Calculated properties

Calculations on ZnGeSiO5 (P21) with r²SCAN+rVV10 yield a formation enthalpy of -2.23 eV atom⁻¹.